Simulation summary

vanadium disilicide [P6_222, No. 180], Si lattice sites left vacant at random, defect concentration 5.8 per 100 sites overall, 9% on the Si sublattice, FM starting configuration, frozen lattice, orientationally averaged, 1/ρ = 1/ρ_↑ + 1/ρ_↓ | r2SCAN + Kubo-Greenwood on PBEsol geometries (remark: spin mixing could raise it; the host has few or slow carriers, so it may be off severalfold; some moments ended antiparallel, which may not be the lowest order; this functional tends to overestimate metals' moments) | residual resistivity ρ_0: 177 μΩ-cm | residual electrical resistivity normalized by defect concentration: 30 μΩ cm per % of sites
Ru50Ta50 with an amorphous structure, prepared by melt quenching, static atoms | PBEsol + Kubo-Greenwood (remark: the same calculation in r2SCAN missed its lab check on glasses; a learned potential made the glass) | residual resistivity: 142 μΩ-cm
rhodium [Fm-3m, No. 225], random substitution of rhodium by chlorine, defect-to-lattice-site ratio 2.9:100, frozen ions, orientationally averaged | PBEsol + Kubo-Greenwood | residual resistivity ρ_0: 11.8 μΩ-cm | residual electrical resistivity normalized by defect concentration: 4.1 μΩ cm per % of sites
copper [Fm-3m, No. 225], random substitution of copper by iridium, defect-to-lattice-site ratio 12.0:100, frozen ions, orientationally averaged | r2SCAN + Kubo-Greenwood on PBEsol geometries | residual resistivity ρ_0: 68.3 μΩ-cm | residual electrical resistivity normalized by defect concentration: 5.7 μΩ cm per % of sites